First-principles data

Within WC, L11 CoPt (R-3m, rhombohedral) is found to have a near-Fermi-level density of states (DOS, window half-width ≈ 0.4 eV) of 1.121 states/eV per atom, an electron spin polarization in an energy window around EF of -60.27 % and a largest atomic spin magnetic moment of 1.890 Bohr magnetons. Experimentally, CoPt (CuAuI type, P4/mmm) has an ordered moment of 1.6 μB (for Co, ordered).
Within RPBE+D3, InAlS2O (C2) (remark: doubtful: it includes the strain energy of another functional's geometry) is found to have a mixing energy relative to InAlO₃ and InAlS₃ in the R32 structure of 92.67 meV/atom.